DFT results

Compound	System	Functional	Remark	Insertion energy of the intact molecule from the gas phase to a site beside the bond in the empty glass [eV]
BPSG with an atomic ratio B:P:Si = 3:2:14 (modeled as Si28B6P4O75)	reaction P=O + HCl → P(Cl)-OH of one molecule with one P=O bond, one site chosen for a low-lying TS, bond length 1.45 Å, attacked P neighbors: 4 O, double-bond O neighbors: 1 P	PBE0-D3(BJ) on r²SCAN+rVV10 geometries	not checked against measurements; the glass is a bond-switching model	-0.48